First-principles data

At the MEAM (force field) level, Mn5Fe2 (No. 15) shows a polycrystalline shear modulus in the Voigt-Reuss-Hill approximation of 37.27 GPa, a Hill-averaged Young's modulus of 102.9 GPa, a VRH Poisson's ratio of 0.380, a polycrystalline longitudinal sound velocity of 5.072 km s⁻¹, an isotropic aggregate VS of 2.230 km s⁻¹ and a Debye characteristic temperature from elastic data of 325.3 K.